According to transition-state theory on r2SCAN+rVV10, the reaction HfCl4 → HfCl3* + Cl* at a full inhibitor layer of isopropanol (bound by iPrOH → C3H7O* + ½ H2; 4.0 per nm²), less one molecule per cell, on clean W(110) (1.48 nm² cell, gas at 10 Pa) (remark: not checked against measurements; an unconfirmed saddle; with estimated vibrations) has a log10 of the reverse rate constant in s⁻¹ (250 °C) of 12.2 and a log10 of the reaction probability per collision (250 °C) of 0.0. According to transition-state theory on optB88-vdW//r2SCAN+rVV10, the reaction Ru(dmpd)2 → C14H21Ru* + H* (by C-H scission; Ru(dmpd)2 = bis(2,4-dimethylpentadienyl)ruthenium) at a full inhibitor layer of bis(dimethylamino)dimethylsilane (bound by SiMe2(NMe2)2 → SiC6H17N2* + ½ H2; 1.9 per nm²) on clean Ru(0001) (1.57 nm² cell, gas at 10 Pa) (remark: not checked against measurements; a product has no bond to the surface, and might desorb; the inhibitors move aside, over an unknown barrier; with estimated vibrations) has a log10 of the reverse rate constant in s⁻¹ (250 °C) of 6.9. According to transition-state theory on HSE06-D3(BJ)//r2SCAN+rVV10, the reaction [C2H5O]* + HfCl4 → Cl* + [C2H5O]HfCl3 at a full inhibitor layer of ethanol (bound by EtOH + OH* → C2H5O* + H2O; 5.9 per nm²) on OH-terminated amorphous HfO2 (6.7 OH nm⁻²) (1.19 nm² cell, gas at 10 Pa) (remark: not checked against measurements; from a constrained structure, not a true saddle; in the adsorbed product the ligand only bridges to the surface; one patch of a glass that a learned potential made; the top may be a constrained point on the way into the layer; with estimated vibrations) has a log10 of the reverse rate constant in s⁻¹ (250 °C) of 2.5.